Relaxed structures from a DFT study of the reaction N-H* + SiH(NMe2)3 → N-SiH(NMe2)2* + HNMe2 (first ligand exchange) on TiN(111), with a full layer of NH in the places of the next N

They can include metastable forms and reference structures, such as a clean host or a free molecule. Learned potentials proposed many of the starting structures, and made any amorphous part.

A slab (C4H24N50O12SiTi48), relaxed in r2SCAN+rVV10 with the first 48 atoms held:
139
Lattice="10.3475 0 0 -5.1737 8.9612 0 0 0 30" pbc="T T F"
O 1.725 0 6
O 6.898 0 6
O -0.862 1.494 6
O 4.311 1.494 6
O 1.725 2.987 6
O 6.898 2.987 6
O -0.862 4.481 6
O 4.311 4.481 6
O -3.449 5.974 6
O 1.725 5.974 6
O -0.862 7.468 6
O 4.312 7.468 6
Ti 3.449 0 6.95
Ti 8.623 0 6.95
Ti 0.862 1.494 6.95
Ti 6.036 1.494 6.95
Ti -1.725 2.987 6.95
Ti 3.449 2.987 6.95
Ti 0.862 4.481 6.95
Ti 6.036 4.481 6.95
Ti -1.725 5.974 6.95
Ti 3.449 5.974 6.95
Ti -4.311 7.468 6.95
Ti 0.862 7.468 6.95
N 0 0 8.169
N 5.174 0 8.169
N 2.587 1.494 8.169
N 7.761 1.494 8.169
N 0 2.987 8.169
N 5.174 2.987 8.169
N -2.587 4.481 8.169
N 2.587 4.481 8.169
N 0 5.974 8.169
N 5.174 5.974 8.169
N -2.587 7.468 8.169
N 2.587 7.468 8.169
Ti 1.725 0 9.389
Ti 6.898 0 9.389
Ti -0.862 1.494 9.389
Ti 4.311 1.494 9.389
Ti 1.725 2.987 9.389
Ti 6.898 2.987 9.389
Ti -0.862 4.481 9.389
Ti 4.311 4.481 9.389
Ti -3.449 5.974 9.389
Ti 1.725 5.974 9.389
Ti -0.862 7.468 9.389
Ti 4.312 7.468 9.389
N 3.452 -0.001 10.61
N 0.862 1.492 10.609
N 6.035 1.494 10.61
N 3.449 2.989 10.611
N 8.622 2.986 10.609
N 0.862 4.48 10.61
N 6.034 4.483 10.61
N -1.723 5.976 10.61
N 3.448 5.976 10.612
N -4.311 7.467 10.61
N 0.865 7.468 10.611
N 3.448 8.959 10.61
Ti 5.177 0.001 11.84
Ti 10.344 -0.001 11.831
Ti 2.589 1.492 11.826
Ti 7.761 1.49 11.831
Ti -0.001 2.984 11.83
Ti 5.177 2.987 11.828
Ti -2.588 4.482 11.826
Ti 2.584 4.485 11.838
Ti 0.004 5.975 11.836
Ti 5.173 5.976 11.839
Ti -2.588 7.47 11.83
Ti 2.588 7.47 11.844
N 4.312 1.492 13.05
N 9.481 1.487 13.048
N 1.723 2.985 13.045
N 6.895 2.989 13.048
N -0.863 4.479 13.044
N 6.896 5.974 13.05
N -3.446 8.959 13.048
N 4.31 4.487 13.051
N 1.727 5.978 13.063
N -0.856 7.47 13.051
N 4.309 7.469 13.057
N 1.727 8.96 13.058
Ti 8.623 0.002 14.282
Ti 0.867 1.496 14.274
Ti 6.037 1.49 14.29
Ti -1.725 2.992 14.272
Ti 3.453 2.985 14.27
Ti 0.861 4.48 14.285
Ti 6.028 4.489 14.297
Ti -1.729 5.976 14.269
Ti 3.44 5.985 14.298
Ti 0.875 7.463 14.296
Ti 6.033 7.469 14.289
Ti -1.715 8.958 14.297
N 0.01 0.002 15.346
N 5.168 0.005 15.346
N 2.585 1.496 15.348
N 7.757 1.504 15.346
N -2.584 4.48 15.348
N 2.585 4.47 15.337
N -0.009 5.967 15.337
N 5.182 5.971 15.344
N -0.002 2.984 15.352
N 5.17 2.992 15.355
N -2.581 7.468 15.355
N 2.588 7.465 15.48
H 2.631 4.408 16.345
H -0.086 5.981 16.344
H 4.994 6.027 16.345
H 0.121 8.831 16.347
H 0.017 0.081 16.357
H 2.599 1.488 16.363
H 7.817 1.548 16.357
H -0.01 2.976 16.366
H 5.175 2.959 16.369
H 7.751 4.486 16.363
H -2.611 7.453 16.37
Si 2.753 7.748 17.165
H 8.633 0.056 17.48
N 3.773 6.593 18
N 1.241 7.997 18.012
H 2.387 5.011 18.105
H 0.618 5.987 18.083
H 5.342 7.976 18.234
H 6.768 1.094 18.266
H 4.079 4.522 18.273
H -0.683 7.17 18.285
H 5.09 0.595 18.517
C 3.35 5.311 18.516
H 5.8 6.288 18.49
C 0.373 6.957 18.515
C 4.998 7.027 18.645
C 6.139 0.299 18.669
H 3.241 5.328 19.612
H 0.452 6.852 19.609
H 4.876 7.152 19.732
H 6.308 0.25 19.757

A slab (C4H24N50O12SiTi48), relaxed in r2SCAN+rVV10 with the first 48 atoms held:
139
Lattice="10.3475 0 0 -5.1737 8.9612 0 0 0 30" pbc="T T F"
O 1.725 0 6
O 6.898 0 6
O -0.862 1.494 6
O 4.312 1.494 6
O 1.725 2.987 6
O 6.898 2.987 6
O -0.862 4.481 6
O 4.312 4.481 6
O -3.449 5.974 6
O 1.725 5.974 6
O -0.862 7.468 6
O 4.312 7.468 6
Ti 3.449 0 6.95
Ti 8.623 0 6.95
Ti 0.862 1.494 6.95
Ti 6.036 1.494 6.95
Ti -1.725 2.987 6.95
Ti 3.449 2.987 6.95
Ti 0.862 4.481 6.95
Ti 6.036 4.481 6.95
Ti -1.725 5.974 6.95
Ti 3.449 5.974 6.95
Ti -4.312 7.468 6.95
Ti 0.862 7.468 6.95
N 0 0 8.17
N 5.174 0 8.17
N 2.587 1.494 8.17
N 7.761 1.494 8.17
N 0 2.987 8.17
N 5.174 2.987 8.17
N -2.587 4.481 8.17
N 2.587 4.481 8.17
N 0 5.974 8.17
N 5.174 5.974 8.17
N -2.587 7.468 8.17
N 2.587 7.468 8.17
Ti 1.725 0 9.389
Ti 6.898 0 9.389
Ti -0.862 1.494 9.389
Ti 4.312 1.494 9.389
Ti 1.725 2.987 9.389
Ti 6.898 2.987 9.389
Ti -0.862 4.481 9.389
Ti 4.312 4.481 9.389
Ti -3.449 5.974 9.389
Ti 1.725 5.974 9.389
Ti -0.862 7.468 9.389
Ti 4.312 7.468 9.389
N 3.45 0.001 10.61
N 8.621 0 10.611
N 0.862 1.494 10.611
N 6.035 1.495 10.613
N -1.724 2.986 10.612
N 3.449 2.989 10.612
N 0.863 4.48 10.612
N 6.035 4.482 10.608
N -1.721 5.974 10.608
N 3.448 5.977 10.612
N -4.311 7.468 10.61
N 0.865 7.467 10.611
Ti 5.176 0.001 11.835
Ti 10.342 0.002 11.834
Ti 2.589 1.492 11.832
Ti 7.764 1.49 11.837
Ti 0.001 2.985 11.836
Ti 5.176 2.993 11.832
Ti -2.589 4.485 11.825
Ti 2.587 4.489 11.839
Ti 0.002 5.973 11.837
Ti 5.172 5.97 11.83
Ti -2.583 7.466 11.824
Ti 2.587 7.468 11.841
N 1.728 0.002 13.044
N 4.31 1.493 13.048
N 6.897 2.99 13.047
N -0.862 4.48 13.047
N -3.448 5.971 13.043
N 9.483 1.486 13.061
N 1.722 2.983 13.051
N 4.309 4.49 13.058
N 1.728 5.978 13.061
N -0.857 7.468 13.05
N 4.302 7.467 13.051
N 1.73 8.959 13.057
Ti -4.306 7.467 14.245
Ti 8.619 0.005 14.316
Ti 0.856 1.489 14.305
Ti 6.023 1.493 14.274
Ti -1.726 2.994 14.275
Ti 3.449 2.986 14.277
Ti 0.869 4.483 14.282
Ti 6.033 4.486 14.29
Ti -1.72 5.974 14.276
Ti 3.455 5.983 14.306
Ti 0.872 7.465 14.286
Ti -1.722 8.955 14.292
N 5.163 0.005 15.334
N 2.589 4.472 15.343
N -2.588 7.464 15.348
N -5.161 8.957 15.33
N 2.586 1.492 15.354
N 7.751 1.505 15.35
N 0 2.993 15.354
N 5.175 2.988 15.353
N -2.586 4.483 15.356
N 0.003 5.972 15.35
N 5.182 5.982 15.355
N 2.587 7.497 15.475
H 5.157 8.684 16.308
H 0.108 8.858 16.335
H 2.597 1.482 16.368
H 7.674 1.609 16.354
H 0.007 2.998 16.369
H 5.168 2.988 16.368
H -2.592 4.498 16.371
H 2.584 4.472 16.357
H -0.052 5.93 16.36
H 5.22 6.07 16.365
H -2.626 7.453 16.362
Si 2.555 7.366 17.181
H 9.226 0.937 17.642
H 2.374 5.948 17.592
N 4.078 7.813 17.946
H 5.363 1.001 18.039
H -0.826 7.588 17.967
H 7.119 1.135 18.141
N 1.234 8.113 18.055
C 9.54 0.206 18.39
H 0.29 6.263 18.368
H 0.275 0.333 18.525
C 6.269 0.535 18.459
H 4.46 5.831 18.547
C 0.102 7.33 18.504
C 4.639 6.853 18.884
H 5.724 7.001 18.966
H 9.061 0.45 19.351
H 6.196 0.62 19.553
H -0.083 7.496 19.575
H 4.217 6.95 19.898

A slab (C4H24N50O12SiTi48), relaxed in r2SCAN+rVV10 with the first 48 atoms held:
139
Lattice="10.3475 0 0 -5.1737 8.9612 0 0 0 30" pbc="T T F"
O 1.725 0 6
O 6.898 0 6
O -0.862 1.494 6
O 4.311 1.494 6
O 1.725 2.987 6
O 6.898 2.987 6
O -0.862 4.481 6
O 4.311 4.481 6
O -3.449 5.974 6
O 1.725 5.974 6
O -0.862 7.468 6
O 4.312 7.468 6
Ti 3.449 0 6.95
Ti 8.623 0 6.95
Ti 0.862 1.494 6.95
Ti 6.036 1.494 6.95
Ti -1.725 2.987 6.95
Ti 3.449 2.987 6.95
Ti 0.862 4.481 6.95
Ti 6.036 4.481 6.95
Ti -1.725 5.974 6.95
Ti 3.449 5.974 6.95
Ti -4.311 7.468 6.95
Ti 0.862 7.468 6.95
N 0 0 8.169
N 5.174 0 8.169
N 2.587 1.494 8.169
N 7.761 1.494 8.169
N 0 2.987 8.169
N 5.174 2.987 8.169
N -2.587 4.481 8.169
N 2.587 4.481 8.169
N 0 5.974 8.169
N 5.174 5.974 8.169
N -2.587 7.468 8.169
N 2.587 7.468 8.169
Ti 1.725 0 9.389
Ti 6.898 0 9.389
Ti -0.862 1.494 9.389
Ti 4.311 1.494 9.389
Ti 1.725 2.987 9.389
Ti 6.898 2.987 9.389
Ti -0.862 4.481 9.389
Ti 4.311 4.481 9.389
Ti -3.449 5.974 9.389
Ti 1.725 5.974 9.389
Ti -0.862 7.468 9.389
Ti 4.312 7.468 9.389
N 3.451 0 10.612
N 0.862 1.492 10.608
N 6.035 1.494 10.613
N 3.449 2.988 10.609
N 8.622 2.986 10.609
N 0.862 4.481 10.611
N 6.034 4.482 10.61
N -1.723 5.975 10.61
N 3.448 5.976 10.612
N -4.311 7.467 10.609
N 0.865 7.469 10.611
N 3.449 8.959 10.611
Ti 2.587 1.498 11.828
Ti 7.761 1.494 11.835
Ti -0.002 2.983 11.826
Ti 5.17 2.989 11.833
Ti -2.586 4.478 11.827
Ti 2.589 4.481 11.833
Ti 0.002 5.984 11.834
Ti 5.171 5.98 11.836
Ti -2.586 7.467 11.831
Ti 2.585 7.469 11.841
Ti -5.172 8.958 11.834
Ti 0.004 8.954 11.838
N 4.308 1.497 13.049
N 1.727 2.985 13.044
N 6.899 2.986 13.048
N -0.865 4.479 13.041
N -3.446 5.974 13.046
N -3.447 8.96 13.046
N 9.483 1.489 13.05
N 4.305 4.486 13.056
N 1.727 5.984 13.054
N -0.853 7.468 13.061
N 4.307 7.467 13.058
N 1.724 8.954 13.061
Ti 0.864 4.477 14.248
Ti 3.445 0.002 14.277
Ti 0.86 1.496 14.272
Ti 6.04 1.499 14.276
Ti 3.444 2.996 14.303
Ti 8.623 2.984 14.294
Ti 6.038 4.479 14.272
Ti -1.723 5.977 14.284
Ti 3.45 5.973 14.296
Ti 0.872 7.468 14.332
Ti 6.035 7.467 14.278
Ti 3.453 8.958 14.284
N 0.004 0.001 15.349
N 7.76 1.507 15.335
N 0.002 2.99 15.347
N 2.582 4.475 15.347
N -0.002 5.961 15.337
N 5.185 5.967 15.34
N 5.169 0.008 15.352
N 2.584 1.491 15.355
N 5.175 2.986 15.352
N -2.585 4.484 15.352
N -2.591 7.469 15.353
N 2.579 7.481 15.477
H 7.766 1.349 16.337
H 2.435 4.614 16.344
H 0.069 5.827 16.336
H 0.082 0.011 16.359
H 5.109 0.094 16.359
H 2.57 1.506 16.37
H 0.026 3.003 16.361
H 5.171 3.002 16.366
H 7.757 4.467 16.367
H 5.222 5.971 16.353
H -2.598 7.459 16.368
Si 2.831 7.469 17.169
H 4.25 7.183 17.506
H 6.416 1.623 17.941
H 0.025 7 17.873
H 9.024 1.737 18.015
N 1.959 6.169 17.971
N 7.788 0.002 18.058
H 5.686 0.033 18.19
H 9.856 0.21 18.369
C 6.549 0.647 18.436
H 3.712 5.085 18.39
C 8.93 0.763 18.526
C 0.635 6.373 18.528
H 0.115 5.411 18.64
C 2.736 5.291 18.832
H 2.215 4.333 18.956
H 6.521 0.827 19.52
H 0.66 6.848 19.522
H 8.843 0.967 19.602
H 2.899 5.709 19.839
